With DFT-r2SCAN, we obtain for LuFeNi4 (P-6m2, No. 187) a density of 9.68 g/cm³, an energy above competing phases of 72 meV/atom, a cohesive energy of 4.83 eV/atom and a states at Fermi level of 0.75 per eV per atom.
Calculations on MgZr2H6 (P-3m1, No. 164) with DFT-PBE yield a density of 4.32 g/cm³, an energy above competing phases of 2 meV/atom, a cohesive energy of 3.50 eV/atom and a states at Fermi level of 0.16 per eV per atom.
Calculations on MgVO3 (P-1, No. 2) (without spin polarization) with DFT-PBE yield a density of 4.03 g/cm³ and a cohesive energy of 5.74 eV/atom.
Calculations on Si2N2ICl (Pc, No. 7) with DFT-PBE yield a magnetic moment of 0.00 μB per atom.
Calculations on YCoGa3Ge (I4mm, No. 107) with DFT-r2SCAN yield a magnetic moment of 0.00 μB per atom.
With DFT-r2SCAN, we obtain for Zr5Os3C (P4/mmm, No. 123) a formation energy of -0.62 eV per atom.
With DFT-r2SCAN, we obtain for MoOsIr (P2/m, No. 10) a calculated band gap of 0.00 eV.
Calculations on Na4OBr2 (I4/mmm, No. 139) with DFT-PBE yield a density of 2.84 g/cm³, an energy above competing phases of 0 meV/atom and a cohesive energy of 2.90 eV/atom.
Calculations on U2As (Pnma) with DFT-r2SCAN yield a formation energy of -0.50 eV per atom.
With r²SCAN+U, we obtain for CaMn2Cl6 (Pnnm, No. 58) a largest altermagnetic splitting of 0.28 eV, a mean altermagnetic splitting of 0.046 eV and a lead of the best altermagnetic order over the best other of 1.2 meV per magnetic atom.
Calculations on CuScHfS4 (P3m1, No. 156) with r²SCAN+rVV10 yield a calculated band gap of 0.00 eV.
With PBE0, we obtain for SrMgHf2O6 (R3, No. 146) a magnetic moment of 0.00 μB per atom.
Calculations on Mn3Au11 (C2/m, No. 12) with DFT-r2SCAN yield a largest atomic moment of 4.30 μB, a magnetisation of 0.00 T, a size of the spin polarisation at Fermi level of 0.0 % and a lead of parallel spins over the best other order of -8 meV per magnetic atom.
Calculations on Fe4F11 (P1, No. 1) with r²SCAN+U yield a volume of 14.6 Å³ per atom.
With DFT-r2SCAN, we obtain for AcMgPTe (P21/c, No. 14) a density of 5.79 g/cm³, an energy above competing phases of 77 meV/atom and a cohesive energy of 4.08 eV/atom.
With DFT-PBE, we obtain for Sr3VO4F (I4/mcm) a magnetic moment of 0.22 μB per atom.
In the lab, CoSiO3 (orthopyroxene, Pbca) shows a density of 4.222 g/cm³. Calculations on CoSiO3 (C2/c) with r²SCAN+U yield a density of 4.32 g/cm³ and an energy above competing phases of 13 meV/atom.
Calculations on AgPdF3 (Pm-3m, No. 221) with DFT-HSE06 yield a calculated least direct gap of 2.58 eV.
With PET-MAD, harmonic (on a structure that the potential relaxed and DFT didn't), we obtain for Ca3N2 (F-43m, No. 216) a lowest optical phonon at Γ (negative if imaginary) by a learned potential of 96 cm⁻¹, a highest phonon at Γ without the LO shift by a learned potential of 559 cm⁻¹, a lowest phonon among the waves that double the cell (negative if imaginary) by a learned potential of 58 cm⁻¹, a most imaginary phonon (negative, or 0 if there is none) by a learned potential of 0 cm⁻¹, a top of the phonon spectrum by a learned potential of 586 cm⁻¹ and a mean phonon frequency by a learned potential of 261 cm⁻¹.
Calculations on LiAlSn2P4 (I-4, No. 82) with r²SCANh yield a calculated least direct gap of 2.11 eV, a density of 3.60 g/cm³ and an energy above competing phases of 13 meV/atom.
Calculations on CaSnF6 (R-3) with DFT-r2SCAN yield a volume of 17.1 Å³ per atom.
Calculations on CrMo2O8 (C2/m, No. 12) with r²SCAN+U yield a volume of 14.4 Å³ per atom.
With DFT-r2SCAN, we obtain for MnCuSn (P63mc, No. 186) a density of 7.41 g/cm³, a cohesive energy of 3.45 eV/atom and a states at Fermi level of 0.242 per eV per atom.
With DFT-r2SCAN, we obtain for Re5Os2B4 (R3m, No. 160) a volume of 11.6 Å³ per atom.
With r²SCAN+rVV10, we obtain for CaRu4P4 (Cmmm) a magnetic moment of 0.00 μB per atom.
With a learned potential, which relaxed it where DFT didn't, we obtain for Sr2MnO3 (C2/c, No. 15) a volume, as a learned potential alone relaxes it of 14.84 Å³ per atom, a formation energy, as a learned potential alone relaxes it of -2.647 eV per atom and an energy above rivals, as a learned potential alone relaxes it of 59 meV per atom.
Calculations on Ge2SeS3 (C2, No. 5) with DFT-r2SCAN yield a density of 3.51 g/cm³, an energy above competing phases of 10 meV/atom and a cohesive energy of 3.56 eV/atom.
In experiments on Ca2GeO4 (I4/mmm), the density is 4.42 g/cm³ (K2NiF4 type, 298 K, X-ray density, X-ray powder diffraction). Calculations on K2NiF4-type Ca2GeO4 with r²SCAN+rVV10 yield a density of 4.46 g/cm³, an energy above competing phases of 72 meV/atom and a cohesive energy of 5.62 eV/atom.
With r²SCAN+rVV10, we obtain for Cs4Sn3I2Br10 (Cm, No. 8) a formation energy of -1.33 eV per atom.
Calculations on Co7Ga6Ge2 (R-3m) with DFT-r2SCAN yield a bulk modulus of 175 GPa.
Experiment gives LuOCl (phase not stated) a formation enthalpy of -990 kJ/mol (298 K). Calculations on LuOCl (P4/nmm, No. 129) with DFT-r2SCAN yield a formation energy of -3.32 eV per atom.
With DFT-r2SCAN, we obtain for Sr2Ni2O3F2 (Fmmm, No. 69) a magnetic moment of 0.00 μB per atom.